First-principles data

Within r²SCAN, the (11-20) SrAlGe surface (space group P-6m2) (thickness t = 10.8 Å) is found to have a mean density of states in a window of roughly ±0.2 eV centred on E_F of 0.387 states/eV per atom.
Within PBEsol+D3(BJ), the (110) AuAlGa surface (space group F-43m) (thickness t = 10.6 Å) is found to have a mean density of states in a window of roughly ±0.2 eV centred on E_F of 0.340 states/eV per atom.
Within GGA-PBEsol, the (010) surface of PtGe2 (space group Pnnm) (6.2 Å film) is found to have a mean density of states in a window of roughly ±0.2 eV centred on E_F of 0.493 states/eV per atom.
A (010) thin film of TiSi (thickness ≈ 8 Å, Ta substituted for the outermost Ti) was studied in r²SCAN, where its mean density of states in a window of roughly ±0.2 eV centred on E_F equals 0.610 states/eV per atom.
A (100) thin film of RuB2 (thickness ≈ 7 Å, Co substituted for the outermost Ru) was studied in GGA-PBEsol, where its mean density of states in a window of roughly ±0.2 eV centred on E_F equals 0.409 states/eV per atom.
Within GGA-PBEsol, the (110) surface of NiCuSi (space group F-43m) (5.7 Å film) is found to have a mean density of states in a window of roughly ±0.2 eV centred on E_F of 0.584 states/eV per atom.
A (001) thin film of Ti (thickness ≈ 12 Å, Fe substituted for the outermost Ti) was studied in GGA-PBE, where its mean density of states in a window of roughly ±0.2 eV centred on E_F equals 1.747 states/eV per atom, its spin polarization near the Fermi level equals -50.81 % and its highest spin moment of any atom equals 2.421 μB.
the (001) C49 TiSi2 surface (space group Cmcm) (thickness t = 8.9 Å) was studied in LDA, where its mean density of states in a window of roughly ±0.2 eV centred on E_F equals 0.368 states/eV per atom.
Within GGA-PBEsol, the (001) bcc Fe surface (thickness t = 7.1 Å) is found to have a mean density of states in a window of roughly ±0.2 eV centred on E_F of 1.096 states/eV per atom, a spin polarization near the Fermi level of -47.35 % and a highest spin moment of any atom of 2.953 μB.
Within GGA-PBEsol, the (110) CoCuAl2 surface (space group P4/mmm) (thickness t = 8.2 Å) is found to have a mean density of states in a window of roughly ±0.2 eV centred on E_F of 0.521 states/eV per atom, a spin polarization near the Fermi level of -10.12 % and a highest spin moment of any atom of 0.448 μB.
Fe4Ni (space group C2/m) was studied in GGA-PBE, where its mean density of states in a window of roughly ±0.2 eV centred on E_F equals 0.889 states/eV per atom, its spin polarization near the Fermi level equals -39.06 % and its highest spin moment of any atom equals 2.522 μB.
A sheet of NbWSn2S8 (space group Cm) (1 layer) was studied in PBE+D3(BJ), where its mean density of states in a window of roughly ±0.2 eV centred on E_F equals 0.370 states/eV per atom.
Within revPBE, a (001) film of Co2GaAs (about 9 Å thick (on the ordered crystal's own axes), with Pt for the outermost Co) (remark: doubtful) is found to have a mean density of states in a window of roughly ±0.2 eV centred on E_F of 0.647 states/eV per atom.
The (111) surface of NiSi2 (space group Fm-3m) (9.3 Å film) was studied in GGA-PBEsol, where its mean density of states in a window of roughly ±0.2 eV centred on E_F equals 0.322 states/eV per atom.
Within revPBE, the (11-20) Ti2CoCuSb2 surface (space group R3m) (thickness t = 8.4 Å) is found to have a mean density of states in a window of roughly ±0.2 eV centred on E_F of 0.671 states/eV per atom.
PdNiGeSi (space group P21/m) was studied in r²SCAN, where its mean density of states in a window of roughly ±0.2 eV centred on E_F equals 0.351 states/eV per atom.
Within GGA-PBEsol, the (10-10) Ti2NbAl3 surface (space group P-3m1) (thickness t = 11.7 Å) is found to have a mean density of states in a window of roughly ±0.2 eV centred on E_F of 0.835 states/eV per atom.
the (001) beta-Sn surface (space group I41/amd) (thickness t = 6.3 Å) was studied in GGA-PBEsol (remark: doubtful), where its mean density of states in a window of roughly ±0.2 eV centred on E_F equals 0.557 states/eV per atom.
The (010) surface of TiNbSi4 (space group Amm2) (7.0 Å film) was studied in GGA-PBEsol, where its mean density of states in a window of roughly ±0.2 eV centred on E_F equals 0.503 states/eV per atom.
The (010) surface of FeB-type HfSi (space group Pnma) (7.5 Å film) was studied in rev-vdW-DF2, where its mean density of states in a window of roughly ±0.2 eV centred on E_F equals 0.455 states/eV per atom.
A (111) thin film of Ag (thickness ≈ 9 Å, Cu substituted for the outermost Ag) was studied in LDA, where its mean density of states in a window of roughly ±0.2 eV centred on E_F equals 0.302 states/eV per atom.
the (110) TaNbTc2 surface (space group Fm-3m) (thickness t = 4.5 Å) was studied in GGA-PBE (remark: doubtful), where its mean density of states in a window of roughly ±0.2 eV centred on E_F equals 0.958 states/eV per atom.
the (11-20) LiGaGe surface (space group P63mc) (thickness t = 8.4 Å) was studied in GGA-PBEsol (remark: doubtful), where its mean density of states in a window of roughly ±0.2 eV centred on E_F equals 0.106 states/eV per atom.
Within GGA-PBEsol, the (010) Ni2GeSi surface (space group P21/m) (thickness t = 6.8 Å) is found to have a mean density of states in a window of roughly ±0.2 eV centred on E_F of 0.449 states/eV per atom.
Within GGA-PBE, the (11-20) TiTaC surface (space group P3m1) (thickness t = 10.7 Å) is found to have a mean density of states in a window of roughly ±0.2 eV centred on E_F of 0.808 states/eV per atom.
The (100) surface of PtCu2 (space group P21/m) (8.9 Å film) was studied in WC, where its mean density of states in a window of roughly ±0.2 eV centred on E_F equals 0.475 states/eV per atom.
Within r²SCAN, the (11-20) surface of CoAgCu2 (space group P-6m2) (6.5 Å film) is found to have a mean density of states in a window of roughly ±0.2 eV centred on E_F of 0.437 states/eV per atom, a spin polarization near the Fermi level of -26.28 % and a highest spin moment of any atom of 2.023 μB.
the (010) CaSn surface (space group Cmcm) (thickness t = 16.9 Å) was studied in LDA, where its mean density of states in a window of roughly ±0.2 eV centred on E_F equals 0.476 states/eV per atom.
the (11-20) HfGa surface (space group P-6m2) (thickness t = 6.2 Å) was studied in LDA, where its mean density of states in a window of roughly ±0.2 eV centred on E_F equals 0.655 states/eV per atom.
Within PBE+rVV10L, WC-type MoN is found to have a mean density of states in a window of roughly ±0.2 eV centred on E_F of 0.556 states/eV per atom and an average v_F of 6.171 10⁵ m/s.
MnFe2Co (space group Imm2) was studied in r²SCAN, where its mean density of states in a window of roughly ±0.2 eV centred on E_F equals 0.700 states/eV per atom, its average v_F equals 3.350 10⁵ m/s, its spin polarization near the Fermi level equals -40.33 % and its highest spin moment of any atom equals 3.102 μB.
Within GGA-PBEsol, a (111) thin film of LaH2 (thickness ≈ 10 Å, Br substituted for the outermost H) is found to have a mean density of states in a window of roughly ±0.2 eV centred on E_F of 0.292 states/eV per atom.